crystal; space group; system; functional; remark; energy relative to the R3 order with 100% unlike pairs [meV/atom]
KScIn2Br6; R3, #146; R3 order with 70% unlike pairs; HSE06; doubtful: a label or description may not fit the structure that was computed; 0.760